DFT results

| Crystal | Case | Theory | Remark | a_iso(²⁷Al) [MHz] | ²⁷Al anisotropic hyperfine constant b (A∥ = a + 2b) [MHz] |
|---|---|---|---|---|---|
| wurtzite AlN | Ca(Al)–Ca(Al) center, charge +1, spin 3/2, about C1 symmetry, nucleus: Al with 4 N at 1.86 to 1.89 Å, 1.86 Å from the atom with the most spin | DD-PBE0 on HSE06 geometries | the ground state is unsure; the isotropic part lacks core polarization | -9.46 | 0.32 |
| corundum (Al2O3) | Li(Al) defect, charge -1, spin 1/2, about C1 symmetry, nucleus: Al with 6 O at 1.86 to 1.95 Å, 1.92 Å from the atom with the most spin | DD-PBE0 on HSE06 geometries | the isotropic part lacks core polarization | -17.5 | 1.09 |